First-principles data

Within r²SCAN+U+rVV10, NiZrSnO6 (#2) is found to have an energy of formation of -2.06 eV/atom.

Within r²SCAN, Li2Ru2Si2B (#139) is found to have an energy of formation of -0.25 eV/atom.

MgNb (R-3m) was studied in r²SCAN, where its energy of formation equals 0.31 eV/atom.

Mn2VTe5 (#2) was studied in r²SCAN+rVV10, where its energy of formation equals -0.47 eV/atom.